Simulation summary

## BaSnO2 (space group Pmmn)
rev-vdW-DF2 results
computed band gap: 1.38 eV

## K2NiF4-type Ca2GeO4 (space group I4/mmm), +1.5% biaxial strain in the (100) plane
TASK results
threshold energy for strong absorption (10 per micrometer): 6.161 eV
reflectance R at λ = 589 nm: 8.075 %
n at 589 nm: 1.794
absorption index k at 589 nm: 0.000
n at 193 nm: 2.133
absorption index k at 193 nm: 0.178